Calculated properties

Task: estimate the HLE17 result for K3Na2AuO2Te [P-4m2] (-1% biaxial strain in the (001) plane).
Answer: electron effective mass 0.67 m0

Task: estimate the DFT (LDA) result for rock-salt BaO [Fm-3m] (under +3% shear between [001] and [110]) (remark: doubtful).
Answer: electron effective mass 0.46 m0
Experimentally, unstrained BaO (phase not stated) has an electron mass of 0.59 m_e (600 K, Hall mobility).

Task: estimate the WC result for K2TeF2Cl4 [I4/mmm].
Answer: electron effective mass 0.87 m0

Q: What does GFN1-xTB (tight binding) give for C4Si [R3m] (uniaxial strain ε = +1.2% along [0001])?
A: The electron effective mass is 0.80 m0.

Task: estimate the DFT (LDA) result for MgZn3O4 [Pmc21].
Answer: electron effective mass 0.22 m0

Task: estimate the DFT-PBEsol result for CsMg3ZnBiAs2 [Pmm2].
Answer: electron effective mass 0.33 m0

Task: estimate the rVV10 result for Kr [P63/mmc].
Answer: electron effective mass 0.42 m0
When Kr (solid, Fm-3m) is measured, the electron mass is 0.5 m_e (from Wannier series of methyl iodide impurity, impurity absorption spectra).

Task: estimate the TASK result for As4SnS8 [F-43m] (at 4.5 GPa) (remark: doubtful).
Answer: electron effective mass 0.45 m0